Compound & Space group & System & Theory & Remark & Result \\
\hline
cubic silicon & Fd$\bar{3}$m & silicon recoil atom, single 35.7 eV recoil along [-1 -0.52 -0.09] in a 144-atom cell at 0 K, 4-fold Si coordination, launched 43° from the vector to a bonded neighbour, initial line of flight passing 1.2 Å from the Si atom 3.7 Å ahead & RPBE on r²SCAN geometries & not checked against measurements & potential energy over the perfect crystal's (at the trajectory's highest frame) 23.82 eV \\
hexafluoroacetylacetone (enol) adsorbed on amorphous Al2O3 with 7.2 OH per nm² & - & coverage 0.90 × 10¹⁴ cm⁻², molecular state & r²SCAN+rVV10 & one small patch, and a learned potential made the glass; the surface is metastable, as it has a lower form & shortest bond from adsorbate O to surface Al 1.91 Å; shortest hydrogen bond (O-H···O, from the adsorbate's H to the acceptor) 1.44 Å; largest change in O-H bond length on adsorption 0.046 Å; largest change in C-C bond length on adsorption -0.039 Å; largest change in C-F bond length on adsorption 0.039 Å \\
aqueous equilibrium [Ce(OH)(H2O)7]³⁺ ⇌ [CeO(H2O)6]²⁺ + H2O + H⁺ & - & - & LC-ωPBE-D3(BJ)/SMD//B3LYP-D4 with no outer waters and a literature proton hydration energy & the same calculation in ωB97M-V/SMD missed its lab check; the method's mean absolute error on like measurements is 4.1 log units & pKa at 25 °C -8.3 \\
the aqueous reaction HF + SiH2(OH)(SiH2PH2) → SiH2F(OH) + SiH3(PH2) & - & undissociated molecules at 1 mol/L in pure water, no explicit solvent & ωB97M-V/SMD//B3LYP-D4 & checked against only a few measurements; the continuum hydrates HF too weakly & Gibbs energy of reaction at 25 °C -149.4 kJ/mol; electronic energy of reaction -142.0 kJ/mol \\